Computed values

## TaVAu10 [Imm2]
HSE06 results
remark: not the ground state; doubtful
mixing energy relative to TaAu₅ and VAu₅ in the P6̄2m structure: 12.33 meV/atom